gaseous SiH(OEt)2, name: diethoxohydridosilicon by binary-encounter-Bethe (BEB) theory on G0W0 levels//ωB97X-D3(BJ) (remark: not checked against measurements) -> total electron-impact ionization cross section at 50 eV 17.4 Å², total electron-impact ionization cross section at 70 eV 18.6 Å², total electron-impact ionization cross section at 100 eV 18.2 Å², total electron-impact ionization cross section at 200 eV 14.6 Å², total electron-impact ionization cross section at 500 eV 8.62 Å², total electron-impact ionization cross section at 1000 eV 5.24 Å²
amorphous In-Ga-Zn oxide (In:Ga:Zn = 1:2:1), In atom (bonded to 5 O; to 6 O without the defect; 2.24 Å from the defect) at an O vacancy holding one H (charge +1; as H on metal; the missing O was bonded to 2 In, 1 Ga and 1 Zn; nearest metals Zn at 2.0 Å, In at 2.2 Å, In at 2.3 Å, Ga at 2.5 Å and In at 3.3 Å) by LAK on r²SCAN geometries (remark: such values missed their lab check, which had only other elements; a learned potential made the glass) -> ¹¹⁵In NMR quadrupolar coupling parameter C_Q 269 MHz
zero-bias MIM junction of FE Hf$_{0.5}$Zr$_{0.5}$O$_2$(111) (Pca2_1) with Ru(0001) on both sides, 6 cation planes thick, ordered alloy, hcp Ru strained to fit the film, abrupt single-domain model, polarization relative to cubic fluorite, Al replacing the metal in the top electrode's first plane, P pointing away from the top interface by RPBE on r²SCAN+rVV10 geometries (remark: the same calculation in HSE06 missed its lab check) -> electron Schottky barrier height with polarization pointing away from the interface 1.02 eV, Φ$_n$ (P pointing toward the interface) 1.81 eV, hole Schottky barrier height with polarization pointing away from the interface 3.11 eV, p-type Schottky barrier with polarisation pointing towards the interface 2.32 eV
amorphous ternary oxide containing gallium and zinc in a mole ratio of 1 to 1, Zn atom (bonded to 4 O; 3.52 Å from the defect) at interstitial H (charge +1; as a hydroxyl; nearest metals Ga at 2.4 Å, Zn at 2.4 Å, Ga at 3.0 Å, Zn at 3.1 Å and Zn at 3.5 Å) by DFT-r2SCAN (remark: not checked against measurements; a learned potential made the glass; without the cell's charged background, about 0.2 eV higher per unit of positive charge; with the core hole its sign may differ) -> initial-state Zn 1s binding energy relative to the average for zinc in the defect-free film 0.11 eV, initial-state Zn 1s core-level shift (CLS) from the same atom's binding energy in the pristine structure 0.08 eV